Within r²SCAN, tetragonal HfPd₇As₂ (I4/mmm) (remark: metallic, and in good metals electrons carry most of the heat) is found to have a bulk/shear modulus ratio of 3.75, a P-wave velocity VP of 4.50 km s⁻¹, a S-wave velocity VS of 2.00 km s⁻¹, an average acoustic velocity of 2.25 km s⁻¹, a TD of 264 K and a lower limit of lattice thermal conductivity of 0.73 W/(m·K).